DFT results

compound; system; theory; remark; harmonic wavenumber [cm-1]; harmonic wavenumber with D in place of H [cm-1]
OH-terminated α-cristobalite SiO₂(101) with 4.9 single Si-OH groups per nm²; "band of the Si-O stretch of OH bonded to Hf and Si (mixed with the motion of the slab's own bonds; one mode per cell) at the reacting site after the step B-O-H* + Hf(NMe2)4 → B-O-Hf(NMe2)3* + HNMe2 (earlier: BCl3 binds at O-H and loses Cl as HCl, then H2O replaces the grafted group's Cl with OH, releasing HCl (twice)), slab model with a cell area of 1.6 nm²"; r²SCAN+rVV10; "such values missed their lab check in r2SCAN+rVV10; the product may have lower forms"; 867; 868